When Mg₃BN₃ (P4/mmm, no. 123) (-1% (001) biaxial strain) is calculated with rSCAN, the calculated lowest direct bandgap is 1.026 eV.
We ran hybrid DFT (HSE06) on RbHgScF6 (P312) (+1.2% uniaxial strain along [11-20]) and found that its calculated lowest direct bandgap is 5.406 eV.
When AgAsS (Pnma, no. 62) is calculated with hybrid DFT (HSE06), the calculated lowest direct bandgap is 0.716 eV.
When CsLaO₂ (P6₃/mmc, no. 194) is calculated with hybrid DFT (HSE06), the calculated lowest direct bandgap is 4.295 eV.